First-principles data

We ran EAM (force field) on TiNiCu2 [P4/nmm] (remark: doubtful: it relaxed to a cell whose proportions differ from the given one's by over 8%) and found that its elastic constant C11 is 114.9 GPa, its elastic constant C12 is 117.7 GPa, its elastic constant C13 is 96.82 GPa, its elastic constant C33 is 119.9 GPa and its elastic constant C44 is 76.84 GPa.